Calculated properties

## CaPbGeCl6 in P42nm
r²SCAN+rVV10 results
formation energy: -1.67 eV/atom

## Tl₃UF₇ in Cm
r²SCAN+U results
formation energy: -2.88 eV/atom